Computed values

Within HSE06 hybrid DFT, Ba2SrMgTa2O9 (P63/mmc) is found to have a calculated smallest direct band-gap energy Eg,dir of 5.01 eV.

Within r2SCAN+rVV10, monoclinic Yb3IrC4 (40-1) (C2/m, no. 12) is found to have a vacuum work function of 3.01 eV.

Within r2SCAN+U, monoclinic Mg32PtV7O40 (P2/m, no. 10) is found to have an E_f of -2.78 eV atom⁻¹.

The V_O (q = 0) defect in tetragonal Li2MgZrO4 (I-4m2, no. 119) (O-rich) was studied in HSE06 hybrid DFT, where its E_f equals 6.86 eV.